CoRhPt₆ (space group P4/mmm, no. 123) by r2SCAN meta-GGA → site moments (Co) 2.29 μB, site moments (Rh) 0.97 μB
CaMnSn (space group P4/nmm, no. 129) by r2SCAN shifted to the HSE06 gap → refractive index at long wavelengths 4.13, electronic permittivity 17.1, refractive index at 589 nm 4.26, birefringence at long wavelengths 0.269, birefringence at 589 nm 0.102, onset of direct absorption at 1 per μm 0.57 eV
alpha-Fe₆Ga₅ by r2SCAN meta-GGA → elastic constant (C11) 250 GPa, elastic constant (C12) 98.0 GPa, elastic constant (C13) 81.3 GPa, elastic constant (C22) 199 GPa, elastic constant (C23) 99.6 GPa, elastic constant (C33) 211 GPa
C₇H₁₅BF₃N₃O₃S (space group P1̄, no. 2) by r2SCAN+rVV10 → nearest neighbours (H–N) 1.02 Å, nearest neighbours (C–H) 1.08 Å, nearest neighbours (H–B) 1.21 Å, nearest neighbours (C–N) 1.33 Å, nearest neighbours (C–F) 1.34 Å, nearest neighbours (O–S) 1.45 Å
CaMnCoC₂ (space group I4̄m2, no. 119) by r2SCAN meta-GGA → plasma frequency 2.56 eV, rms Fermi velocity 2.48 ×10⁵ m/s, resistivity times mean free path 21.2 ×10⁻¹⁶ Ω m², lowest plasma frequency 1.93 eV, highest plasma frequency 2.82 eV, resistivity times mean free path along best axis 19.3 ×10⁻¹⁶ Ω m²
KTP-type KSnO(AsO₄) by r2SCAN meta-GGA → electrons per atom (filled shells, As 4s) 0.5, band centre from the valence band top (filled shells, As 4s) -8.82 eV, electrons per atom (filled shells, As 4p) 1.2, band centre from the valence band top (filled shells, As 4p) -4.88 eV, electrons per atom (filled shells, O 2p) 5.0, band centre from the valence band top (filled shells, O 2p) -2.36 eV
Sr₂Ni₃N₂ (space group Cmce, no. 64) by r2SCAN meta-GGA → quadrupole coupling size (N) 1.00 MHz, highest NQR line (N) 0.947 MHz
Yb₃SbIBr₂ (space group P4/mmm, no. 123) by r2SCAN+rVV10 → sunlight absorbed by an opaque piece 79 %, daylight through a 10 nm film 67 %, width of hyperbolic range 0.00 eV, mean interband ε2 from 800 to 2500 nm 4.9
Ba₃Ni₂Zn₄ (space group C2/m, no. 12) by r2SCAN meta-GGA → interband ε2 (3 eV) 7.2, interband ε2 (5 eV) 3.7
SrMn2Pt3 (space group P6/mmm) by r2SCAN meta-GGA → elastic constant (C11) 186 GPa, elastic constant (C12) 66.0 GPa, elastic constant (C13) 89.6 GPa, elastic constant (C33) 246 GPa, elastic constant (C44) 55.1 GPa
Hf3CAs (space group Cmcm) by r2SCAN meta-GGA → permittivity at 633 nm (ε1) 1.8, permittivity at 633 nm (ε2) 20
CrPdP (space group P6̄2m, no. 189) by r2SCAN meta-GGA → states at the Fermi level per eV per atom of its element (Cr 3d) 0.24, states at the Fermi level per eV per atom of its element (Pd 4d) 0.13, states at the Fermi level per eV per atom of its element (P 3p) 0.16
Y₂WMoSi₂C (space group Cm, no. 8) by r2SCAN meta-GGA → elastic constant (C46) 7.4 GPa
YFeRu (space group Imma, no. 74) by r2SCAN meta-GGA → interband ε2 (0.5 eV) 61, interband ε2 (0.75 eV) 45, interband ε2 (1 eV) 44, interband ε2 (1.25 eV) 41, interband ε2 (1.5 eV) 34, interband ε2 (2 eV) 24
Bi2(SO4)3 (space group R-3) by r2SCAN meta-GGA → field gradient Vzz (S) 0.80 ×10²¹ V/m², field gradient's asymmetry (S) 0.97, quadrupole coupling size (S) 1.35 MHz, highest NQR line (S) 0.773 MHz
YAgZnIn (space group F4̄3m, no. 216) by r2SCAN meta-GGA → electrons per atom (filled shells, Y 4d) 2.6, band centre from the Fermi level (filled shells, Y 4d) -2.67 eV, electrons per atom (filled shells, Ag 4d) 9.7, band centre from the Fermi level (filled shells, Ag 4d) -5.70 eV, electrons per atom (filled shells, Zn 3d) 9.9, band centre from the Fermi level (filled shells, Zn 3d) -7.92 eV